First-principles data

crystal & case & functional & remark & energy of the segregated defect minus that of the same defect in bulk Si [eV] \\
\hline
diffusion of the interstitial H along the Σ5 (001) twist grain boundary in diamond-cubic Si & charge 0 & GGA-PBEsol & not checked against measurements & -0.54 \\